Simulation summary

[transition-state theory on r2SCAN+rVV10] amorphous SiO2 with 4.1 OH/nm², reaction [C6H4N3]* + RuO4 → [C6H4N3]O2RuO2* at a full inhibitor layer of benzotriazole (bound by benzotriazole + OH* → C6H4N3* + H2O; 2.1 per nm²), less one molecule per cell,, in-plane cell area 1.45 nm², pressure of the gas 10 Pa (remark: not checked against measurements; a higher saddle may lie on the way; an unconfirmed saddle; one patch of a glass that a learned potential made; the reference layer relaxed to a lower form; the slab has a lower form; with estimated vibrations): Arrhenius activation energy referenced to the adsorbed state at 250 °C = 0.77 eV, log10 of the pre-exponential factor for the reaction from the adsorbed state in s⁻¹ at 250 °C = 12.0, log10 of the first-order rate constant for reaction of the adsorbed species, in s⁻¹, at 250 °C = 4.6, log10(k_−1/s⁻¹) for the reverse step at 250 °C = 1.7, log₁₀ of the forward reaction rate per surface site (s⁻¹) at 250 °C, back reaction ignored = -2.9
[scalar-relativistic r2SCAN] an isolated pair of neutral Se and Pb atoms, lowest electronic state found, the interaction energy over the bare nuclei's repulsion (remark: not checked against measurements; lacks spin-orbit coupling, which matters here): screening function φ(1.1 Å) = 0.00416, screening function φ(1.2 Å) = 0.00291, screening function φ(1.3 Å) = 0.00204, screening function φ(1.4 Å) = 0.00141, screening function φ(1.5 Å) = 0.000945, screening function φ(1.6 Å) = 0.000601
[PBEsol ΔSCF on r2SCAN+rVV10 geometries] fluorinated anatase TiO2(001), with 4.7 terminal F per nm², surface Ti atom (bonded to F and 4 O; 1.4 Å below the surface's top heavy atom; one of 6 alike) (remark: its lab check passed, but had no case like this; the real surface's full reconstruction is left out; less sure for a transition metal in a compound): Ti 2p3/2 core-level shift with respect to the substrate line = 0.02 eV
[HSE06 (partly with r2SCAN force constants) + T-matrix and Boltzmann transport] AlN, palladium incorporated on the aluminum sublattice (Pd_Al), neutral charge state, spin moment 3 μB, orientationally averaged (remark: the same calculation in r2SCAN missed its lab check; leaves out scattering by the defect's spin or reorientation): lattice thermal conductivity at room temperature for a defect concentration of 1 × 10¹⁷ cm⁻³ = 338 W/(m·K), lattice thermal conductivity (LTC) with 1 × 10^18 defects/cm^3 at room temperature = 322 W/(m·K), κL at room temperature with 1 × 10¹⁹ defects/cm³ = 262 W/(m·K), lattice thermal conductivity (LTC) with 1 × 10^20 defects/cm^3 at room temperature = 134 W/(m·K), κL at room temperature with 1 × 10²¹ defects/cm³ = 39.6 W/(m·K)
[RPBE on rescaled r2SCAN geometries] cubic RuAl (No. 221), freestanding (100) thin film (t = 1.04 nm), 7 atomic layers, Al-terminated on both sides, ordered O adlayer of 5.6 atoms/nm² on the top surface, T = 300 K, transport along [010] (remark: not checked against measurements): ballistic Landauer conductance per width = 8.52 G₀/nm, ballistic conductance normalised to cross-sectional area = 0.624 ×10¹⁵ S/m², specific ballistic conductance (G/A) divided by its bulk value = 0.503, fraction of bulk conductivity at the same constant scattering time = 0.444, ballistic conductance normalized to the clean-film value in the same crystallographic direction = 0.833
[r2SCAN+rVV10] Sn_4 cluster on Ru(0001) with a 1/4 ML (2×2) O overlayer in hcp hollow sites, most stable isomer lying flat on the surface (remark: the slab's magnetism may be an artefact): shortest Sn-Sn internuclear distance in the cluster = 3.04 Å, min. distance to a surface ruthenium atom = 2.61 Å, Q_Bader of the cluster = 1.68 e, net spin magnetization of the cluster by Hirshfeld partitioning = 0.0 μ_B, binding energy of the cluster to the surface, relative to the free cluster in the same frozen geometry (positive if bound) = 10.45 eV
[r2SCAN on r2SCAN+rVV10 geometries] amorphous Al2O3 with 7.2 OH groups/nm², reacted SiCl2 (turned into Cl2HOSi (with OH from the slab, on Al)), θ = 0.90 nm⁻² (remark: one small patch, and a learned potential made the glass; the surface is metastable, as it has a lower form; other products may be lower): vacuum-level shift upon adsorption (vs. the adsorbate-free surface) = 0.51 eV
[ωB97M-V//ωB97X-D3(BJ)] the gas-phase dissociation Ru(CO)4(NH3) → Ru(CO)4 + NH3 (remark: not checked against measurements): dissociation energy at 0 K = 0.89 eV